{"compound": "monoclinic Sr2ZrSnO6", "space_group": "C2/m", "system": "-0.75% biaxial strain in the (001) plane", "method": "rigid-ion Morse (force field)", "strain energy [meV per atom]": 1.342, "avg. in-plane stress (+ = tension) [GPa]": -2.101}